Calculated properties

Crystal; Space group; System; measured; Theory; Surface energy [J/m2]
cubic barium difluoride; -; (111) surface plane; surface energy 0.28 J/m² (single crystal, (111) face, low temperature, cleavage); DFT-r2SCAN; 0.35
Fe2Ni; I4/mmm; (001) surface plane; -; DFT-PBEsol; 2.83
CuPt-ordered InSb0.5As0.5; -; (11-20) surface plane; -; r2SCAN+rVV10; 0.56
MnFeB; Cmcm; (170) surface plane; -; DFT-r2SCAN; 2.53